Calculated properties

the reaction Ir(C2H4)2(acac)* → Ir(CH3C(O)CC(CH3)O)(C2H4)2* + H* on Ir(111) precovered with 5.6 CO per nm², 1.61 nm² cell, acac: acetylacetonate / RPBE//rev-vdW-DF2 (remark: the barrier may be too high, as the path starts above the reactants' lowest state; it binds differently on the clean surface) / energy of the transition state less that on the clean surface, both relative to the gas 2.57 eV
Ge(111), with one H on each top Ge atom, etch step (*Ge)3GeH + Br(g) → (*Ge)3Ge• + HBr(g) (Br• taking H), 1.25 nm² cell / r²SCAN+rVV10 (remark: its k-points omit Γ, so the gap may be too wide) / highest occupied level of the slab (before the step, relative to vacuum) -4.69 eV / lowest unoccupied level of the slab (before the step, relative to vacuum) -3.20 eV / highest occupied level of the slab (after the step, with any gaseous product gone, relative to vacuum) -4.71 eV / lowest unoccupied level of the slab (after the step, with any gaseous product gone, relative to vacuum) -4.13 eV
gallium arsenide (GaAs), interstitial Rh, net spin 1 μB at charge 0 and 0 μB at charge -1 / r²SCAN (remark: such energies were too low in their lab check) / vertical photoionization energy (electron release from charge -1) 0.51 eV / vertical emission energy if radiative (hole capture at charge -1) 0.44 eV
beta-Ga2O3 [C2/m], Fe on Ga's site next to Zn on Ga's site, charge 0, spin 2, on the Ga site with 4 O at a mean 1.84 Å and the Ga site with 6 O at a mean 2.00 Å, about C1 symmetry, nucleus: Ga with 6 O at 1.92 to 2.06 Å, 3.07 Å from the atom with the most spin / HSE06 / quadrupole coupling eQVzz/h of ⁶⁹Ga 19.0 MHz / field-gradient asymmetry η 0.33 / net spin on the atom (in its Voronoi cell) 0.005 electrons / net s spin on the atom (in its PAW sphere) 0.002 electrons / net p spin on the atom (in its PAW sphere) 0.004 electrons / net d spin on the atom (in its PAW sphere) 0.001 electrons
tetragonal PbTiO3 [P4mm], Se on O's site, on the 1b site with 1 Ti neighbours at a mean 1.76 Å, with the pure elements as reservoirs / HSE06 (remark: not checked against measurements) / formation energy with Fermi level in mid gap 3.87 eV / most stable charge with Fermi level in mid gap 0.00 e / formation energy with Fermi level at valence band top (charge +1) 3.15 eV / formation energy with Fermi level at valence band top (charge 0) 3.87 eV
an O dangling bond (backed by two Hf) with added H near the interface of amorphous HfO2 on monolayer MoS2, 1.5 Å into the amorphous HfO2 from interface 2 / HSE06+D3(BJ) (remark: one site in one model; a lower structure may be missing; not checked against measurements) / passivation reaction energy (negative if exothermic) exchanging atoms with H2 molecules (Fermi level at mid-gap of monolayer MoS2) -2.27 eV
zircon-type hafnium silicate, interstitial H next to La incorporated on the Hf sublattice, charge +1, spin 1/2, about C1 symmetry, nucleus: H with 1 O at 0.99 Å and 1 La at 2.64 Å, part of the defect, 6.73 Å from the atom with the most spin / DD-PBE0 on HSE06 geometries (remark: the defect's images may have set the spin's place) / isotropic ¹H hyperfine coupling a 0.00 MHz / axial ¹H hyperfine coupling b (A∥ = a + 2b) 0.29 MHz / net spin on the atom (in its Voronoi cell) 0.000 electrons
hydroxylated monoclinic ZrO2(-111), with 2.3 terminal OH, 2.3 bridging OH and 2.3 H2O per nm², Si atom (in SiH3; bonded to 3 H, and to O of the surface) of the adsorbed product of the step O-H* + SiH3(NiPr2) → O-SiH3* + HNiPr2, coverage 0.75 per nm² / r²SCAN ΔSCF on r²SCAN+rVV10 geometries (remark: its lab check passed, but had no case like this; the product may have lower forms) / core-level Si 2p3/2 binding energy (from the vacuum level of the adsorbate-free surface, calibrated to one measured line) 106.05 eV
cubic Y2O3 [Ia-3], F on O's site next to Zr on Y's site, charge +1, spin 1/2, on the Y site with 6 O at a mean 2.28 Å, about C1 symmetry, nucleus: O with 1 Zr at 2.06 Å and 3 Y at 2.27 to 2.33 Å, 2.06 Å from the atom with the most spin / r²SCAN on HSE06 geometries / quadrupole coupling eQVzz/h of ¹⁷O 1.20 MHz / net spin on the atom (in its Voronoi cell) 0.072 electrons
added carbon atom in amorphous TaC, mean over cells, without zero-point energy / RPBE on rescaled r²SCAN geometries (remark: not checked against measurements; a cell of the glass isn't fully settled; the settled glass's own saddles weren't calculated, which makes the barrier unsure; the chain of hops may not join up in DFT; exchange with the host's own atoms wasn't searched, and may be easier; for H in metallic glasses such barriers are mostly above the measured ones; a learned potential made the glass) / activation energy of permeation (per atom, from diamond) 2.66 eV
fluorinated wurtzite-phase ZnO(10-10) carrying 11.9 F/nm², surface Zn atom (bonded to 3 F and O, and to Cl of the adsorbate; 1.3 Å below the adsorbate-free surface's top heavy atom) beside reacted AlMe2Cl (split into C2H6Al (on F, O and Zn) and Cl (on Zn)), coverage 0.75 per nm² / PBEsol ΔSCF on r²SCAN+rVV10 geometries (remark: its lab check passed, but had no case like this; the surface is metastable, as it has a lower form; its calibration, in a metal, may not carry over; other products may be lower) / core-level Zn 2p3/2 binding energy (from the vacuum level of the adsorbate-free surface, calibrated to one measured line) 1028.22 eV
surface reaction TaI5* + Si* ⟶ TaI4* + SiI* over Si-terminated TaSi2(10-12) with 11.8 nm⁻² of preadsorbed Si, 1.53 nm² cell / harmonic transition-state theory on optB88-vdW//rev-vdW-DF2 (remark: the same calculation in rev-vdW-DF2 missed its lab check on clean surfaces' barriers; an adsorbed state may be short-lived; the surface itself rearranges; the barrier may be too high, as the path starts above the reactants' lowest state; may be too fast, as any rise to the separated fragments isn't counted) / log10 of the forward rate constant in s⁻¹ (200 °C, per site at unit coverages) 3.7 / log10 of the forward rate constant in s⁻¹ (300 °C, per site at unit coverages) 5.2 / log10 of the forward rate constant in s⁻¹ (400 °C, per site at unit coverages) 6.3